Compound  Symmetry  Case  Theory  Remark  Highest zone-center phonon frequency [cm-1]
Si2SnGe  Cc  +1% uniaxial strain along [001]  r2SCAN meta-GGA  without LO-TO splitting  476
hexagonal InGaO3  -  -  PET-OMAD-S (machine-learned potential)  without LO-TO splitting  643